Crystal & Symmetry & Case & Theory & Result \\
\hline
Sr3Lu2O5Te & P4/mmm & - & DFT-HSE06 & calculated minimum vertical band gap 3.239 eV; G$_{VRH}$ 36.97 GPa; Hill-averaged Young's modulus 98.44 GPa; C11 183.1 GPa; C12 126.0 GPa; C13 55.98 GPa \\
C$_{2}$H$_{4}$N$_{4}$ & #14 & - & DFT (LDA) & calculated minimum vertical band gap 4.634 eV \\
C$_{2}$SiZr & #156 & +1.5% (0001) biaxial strain, out-of-plane dimension fixed & HSE06@PBE & calculated minimum vertical band gap 1.080 eV \\
SnHf2S2Se4 & P3m1 & - & r²SCAN+rVV10 & calculated minimum vertical band gap 1.639 eV \\